Calculated properties

Task: estimate the DD-r2SCANH with spin-orbit coupling result for CsYbCl<sub>3</sub> (Pm-3m, no. 221).
Answer: DD-r2SCANH minimum direct gap minus fundamental gap 0.00 eV

Q: What does DD-r2SCANH give for Na2B4O6(C2O4) (P1)?
A: The DD-r2SCANH minimum direct gap minus fundamental gap is 0.00 eV.

Q: What does DD-r2SCANH with spin-orbit coupling give for CuHgSCl (Pmma, no. 51)?
A: The DD-r2SCANH minimum direct gap minus fundamental gap is 0.06 eV.

Task: estimate the DD-r2SCANH with spin-orbit coupling result for SrPa<sub>2</sub>O<sub>6</sub> (P6<sub>3</sub>/mcm, no. 193).
Answer: DD-r2SCANH minimum direct gap minus fundamental gap 0.21 eV

Q: What does DD-r2SCANH with spin-orbit coupling give for YOBr (P4/nmm)?
A: The DD-r2SCANH minimum direct gap minus fundamental gap is 0.00 eV.

Q: What does DD-r2SCANH give for Li2CaSiO4 (I-42m)?
A: The DD-r2SCANH minimum direct gap minus fundamental gap is 0.49 eV.

Q: What does DD-r2SCANH with spin-orbit coupling give for cubic perovskite BaCeO<sub>3</sub>?
A: The DD-r2SCANH minimum direct gap minus fundamental gap is 0.24 eV.

Task: estimate the DD-r2SCANH with spin-orbit coupling result for ThGe<sub>2</sub>O<sub>6</sub> (P-31m, no. 162).
Answer: DD-r2SCANH minimum direct gap minus fundamental gap 0.17 eV

Q: What does DD-r2SCANH with spin-orbit coupling give for LiCuO<sub>2</sub> (C2/m, no. 12)?
A: The DD-r2SCANH minimum direct gap minus fundamental gap is 0.46 eV.

Q: What does DD-r2SCANH with spin-orbit coupling give for alpha-PbO2-type SnO<sub>2</sub>?
A: The DD-r2SCANH minimum direct gap minus fundamental gap is 0.00 eV.

Task: estimate the DD-r2SCANH with spin-orbit coupling result for Cu<sub>5</sub>ScS<sub>4</sub> (P2/m, no. 10).
Answer: DD-r2SCANH minimum direct gap minus fundamental gap 0.12 eV

Task: estimate the DD-r2SCANH with spin-orbit coupling result for BiAlO3 (Cm).
Answer: DD-r2SCANH minimum direct gap minus fundamental gap 0.48 eV

Q: What does DD-r2SCANH give for Be<sub>5</sub>(BF<sub>4</sub>)<sub>2</sub>F<sub>8</sub> (C2, no. 5)?
A: The DD-r2SCANH minimum direct gap minus fundamental gap is 0.02 eV.

Q: What does DD-r2SCANH with spin-orbit coupling give for SrZnAsF (P4/nmm, no. 129)?
A: The DD-r2SCANH minimum direct gap minus fundamental gap is 0.00 eV.

Task: estimate the DD-r2SCANH with spin-orbit coupling result for thiogallate-type CdAl<sub>2</sub>S<sub>4</sub>.
Answer: DD-r2SCANH minimum direct gap minus fundamental gap 0.06 eV

Q: What does DD-r2SCANH with spin-orbit coupling give for Rb<sub>2</sub>GeBr<sub>6</sub> (Fm-3m, no. 225)?
A: The DD-r2SCANH minimum direct gap minus fundamental gap is 0.00 eV.

Q: What does DD-r2SCANH give for NaF<sub>2</sub>(BF<sub>4</sub>) (P-1, no. 2)?
A: The DD-r2SCANH minimum direct gap minus fundamental gap is 0.06 eV.

Task: estimate the DD-r2SCANH with spin-orbit coupling result for Cs<sub>2</sub>ThO<sub>3</sub> (C2/m, no. 12).
Answer: DD-r2SCANH minimum direct gap minus fundamental gap 0.00 eV

Task: estimate the DD-r2SCANH with spin-orbit coupling result for Tl<sub>3</sub>VSe<sub>4</sub> (I-43m, no. 217).
Answer: DD-r2SCANH minimum direct gap minus fundamental gap 0.00 eV

Q: What does DD-r2SCANH with spin-orbit coupling give for LuAuO<sub>2</sub> (P6<sub>3</sub>/mmc, no. 194)?
A: The DD-r2SCANH minimum direct gap minus fundamental gap is 0.00 eV.

Q: What does DD-r2SCANH with spin-orbit coupling give for BaTeO<sub>3</sub> (P2<sub>1</sub>/m, no. 11)?
A: The DD-r2SCANH minimum direct gap minus fundamental gap is 0.02 eV.

Q: What does DD-r2SCANH give for HSiBO<sub>3</sub> (R3, no. 146)?
A: The DD-r2SCANH minimum direct gap minus fundamental gap is 0.17 eV.

Q: What does DD-r2SCANH with spin-orbit coupling give for Pb2HgCl6 (P-1)?
A: The DD-r2SCANH minimum direct gap minus fundamental gap is 0.32 eV.

Q: What does DD-r2SCANH with spin-orbit coupling give for CaCuO<sub>2</sub>Br (Cmcm, no. 63)?
A: The DD-r2SCANH minimum direct gap minus fundamental gap is 0.00 eV.